DFT results

tetragonal LaIrPtSnGe (space group P4/nmm)
functional: GGA-PBE
mean atomic volume: 21.1 Å3/atom

PtS2Cl6 (space group P-1)
functional: r2SCAN+D4
net spin moment: 0.00 μB/atom

trigonal Li2Sr2LaN3 (space group P3m1)
functional: rev-vdW-DF2
formation enthalpy: -0.74 eV atom⁻¹

monoclinic NaMnSe2 (space group C2/m)
functional: r²SCAN
formation enthalpy: -1.01 eV atom⁻¹

hexagonal LaHSe (space group P-6m2)
functional: r²SCAN
computed VBM–CBM gap: 2.32 eV

Zn2AuGaTe4 (space group P-42c)
functional: HSE
computed VBM–CBM gap: 0.99 eV

orthorhombic Cs2InBi (space group Pbcm)
functional: r²SCAN
ρ_calc: 5.38 g/cc
E_hull (compound itself excluded from the hull): 31 meV per atom
E_coh per atom: 1.98 eV atom⁻¹
N(EF): 0.25 per eV per atom

monoclinic Sr2CoO4 (space group P21/m)
functional: r²SCAN
formation enthalpy: -2.26 eV atom⁻¹

LaCrS3 (space group Pnma)
functional: r²SCAN
energy by which FM order is favored over the best competing order: -4 meV per magnetic atom

V4O7(OH) (space group Pm)
functional: PBEsol, quasi-harmonic to first order
average linear thermal expansion coefficient at 300 K (PBEsol): 8.3 ppm/K
mean linear CTE (300–1000 K, PBEsol): 10.3 ppm/K
thermodynamic Gruneisen parameter γth from PBEsol at T = 300 K: 1.42

orthorhombic ScNiSi2 (space group Pnma)
functional: r²SCAN
formation enthalpy: -0.68 eV atom⁻¹

orthorhombic NaCuMn2O6 (space group Cmcm)
functional: r2SCAN+rVV10
remark: the magnetic order is undecided
maximum local moment m_max: 2.52 Bohr magnetons
magnetization: 0.00 T
energy by which FM order is favored over the best competing order: -80 meV per magnetic atom